Computed values

formula & space group & theory & result \\
\hline
HfMoO$_{8}$TiZr & P222, #16 & r²SCAN+D3(BJ) & largest spin moment on one atom 1.193 μB \\
Al$_{8}$As$_{3}$Sb$_{5}$ & R3m, #160 & HSE06 & computed band gap 1.17 eV \\